DFT results

r2SCAN+D4 gives H3O2P (P21, No. 4) a net magnetization of 0.00 μ_B/atom.